Simulation summary

We ran DFT-r2SCAN on TiIrGeSi (P4mm) and found that its ΔH_f is -0.37 eV/atom. We ran DFT-r2SCAN on the Hf-Pt-Pd-Cu compound HfPtPdCu (I4̄m2) and found that its ΔH_f is -0.80 eV/atom. We ran PET-MAD-S 1.6 (machine-learned potential) on the cesium rubidium gold phosphide CsRbAuP (Ama2) and found that its ΔH_f is -0.56 eV/atom. We ran SevenNet-0 (machine-learned potential) on the potassium lithium titanium selenide K₂Li₂TiSe₄ (C222) and found that its ΔH_f is -1.29 eV/atom. When the beryllium zinc selenide BeZn₅Se₆ (P3m1) is calculated with SOGGA (remark: doubtful: it includes the strain energy of another functional's geometry), the ΔH_f is -0.61 eV/atom. We ran vdW-DF2 on C1 N4 Ta3 Ti2 (P6̄m2) (remark: doubtful: it includes the strain energy of another functional's geometry) and found that its ΔH_f is -1.13 eV/atom. When the La-Ag-Pt-Al compound LaAgPt₂Al₂ (Cccm) is calculated with PET-OMAD-S (machine-learned potential), the ΔH_f is -0.82 eV/atom. We ran mBEEF on the osmium ruthenium selenide Os₃RuSe₈ (R3̄) (remark: doubtful: it includes the strain energy of another functional's geometry) and found that its ΔH_f is -0.15 eV/atom. We ran r2SCAN+D3(BJ) on the Hf-Ti-Al compound HfTiAl₆ (P6̄m2) and found that its ΔH_f is -0.35 eV/atom. We ran DFT-r2SCAN on the strontium aluminum carbide SrAl₂C₂ (P3̄m1) and found that its ΔH_f is -0.27 eV/atom. We ran MACE-MPA-0 (machine-learned potential) on the hafnium tungsten titanium silicide Hf₂WTiSi₄ (Pmm2) (remark: doubtful: it relaxed to a cell whose proportions differ from the given one's by over 8%) and found that its ΔH_f is -0.34 eV/atom. We ran DFT (LDA) on TiAl2Si2 (P-3m1) and found that its ΔH_f is -0.14 eV/atom.